Simulation summary

At the GGA-PBEsol level, the point defect Au_{Si}[0] (3-fold site) in Au₄Y₃Si₄ [Immm] (33-atom simulation cell, with respect to the elemental phases) shows a formation energy E_f of 0.99 eV.
At the r²SCAN level, a neutral Ge vacancy (site 3 of 3) in Si2CGe [Pmm2] (48-atom cell, from the pure elements) shows a formation energy E_f of 0.31 eV.
At the r²SCAN level, the point defect V_{Ga}[0] (site 5 of 7) in Ga₇P₂As₅ [Cm] (28-atom simulation cell, with respect to the elemental phases) shows a formation energy E_f of 3.79 eV.
According to HSE06+D3(BJ), a neutral H vacancy (site 1 of 2) in ZnP2O4H4 [Pmma] (44-atom cell, from the pure elements) (remark: doubtful: it includes the strain energy of another functional's geometry) has a formation energy E_f of 1.77 eV.
According to PET-OMat-S (machine-learned potential), the point defect V_{Cu}[0] (5-fold site) in Cu₃MgSr₂As₄ [P4̄m2] (40-atom simulation cell, with respect to the elemental phases) has a formation energy E_f of 0.28 eV.
At the HSE level, a neutral Nb vacancy in Nb4ZnSi [P4/mcc] (24-atom cell, from the pure elements) (remark: doubtful: it includes the strain energy of another functional's geometry) shows a formation energy E_f of 3.55 eV.
At the MACE-MPA-0 (machine-learned potential) level, a neutral In interstitial in In4Al3PAs6 [R3m] (42-atom cell, from the pure elements) shows a formation energy E_f of 2.56 eV.
At the GGA-PBEsol level, the point defect Ca_{La}[0] in RuLa₂Ca₂ [P4/mmm] (30-atom simulation cell, with respect to the elemental phases) shows a formation energy E_f of 0.12 eV.